formula & space group & system & theory & remark & surface energy γ [J/m²] \\
\hline
Au$_{2}$PdSb$_{2}$Sn$_{2}$ & C2/m, #12 & (110) face, 7.9 Å slab & DFT-PBEsol & - & 0.69 \\
BC$_{3}$K$_{2}$N$_{3}$ & Fdd2, #43 & (010) face, 10.0 Å slab & DFT-HSE06 & - & 0.18 \\
CrCsSe$_{2}$ & R$\bar{3}$m, #166 & (11$\bar{2}$0) face, 9.6 Å slab & r2SCAN+rVV10 & doubtful: it includes the strain energy of another functional's geometry & 0.54 \\
AuCo$_{2}$CuSn$_{4}$ & P$\bar{3}$m1, #164 & (10$\bar{1}$0) face, 10.5 Å slab & PET-OMat-S (machine-learned potential) & - & 0.85 \\
monoclinic wolframite-type copper(II) tungstate & - & (001) face, 5.0 Å slab & MACE-MPA-0 (machine-learned potential) & not the ground state & 0.55 \\
Al$_{3}$Co$_{2}$Hf$_{3}$Rh & P$\bar{6}$2m, #189 & (10$\bar{1}$0) face, 5.9 Å slab & HSE12s & doubtful: it includes the strain energy of another functional's geometry & 2.41 \\
C$_{3}$Si$_{2}$W & Imm2, #44 & (010) face, 9.6 Å slab & DFT-r2SCAN & - & 1.45 \\
Au$_{2}$MgScSi$_{2}$ & P$\bar{6}$m2, #187 & (11$\bar{2}$0) face, 4.2 Å slab & TM & doubtful: it includes the strain energy of another functional's geometry & 1.52 \\
Ca2ZnGa6 & C2/m & (110) surface, 20.1 Å film & HISS & doubtful: it includes the strain energy of another functional's geometry & 0.81 \\
Ti$_{5}$Zr & P$\bar{6}$2m, #189 & (10$\bar{1}$0) face, 13.3 Å slab & PET-OMAD-S (machine-learned potential) & - & 2.07 \\
Al$_{3}$RhRu$_{2}$ & P$\bar{3}$m1, #164 & (10$\bar{1}$0) face, 10.9 Å slab & PET-OMat-S (machine-learned potential) & - & 2.50 \\
Mg$_{2}$SSe & I$\bar{4}$2d, #122 & (110) face, 8.2 Å slab & GAM & - & 0.50 \\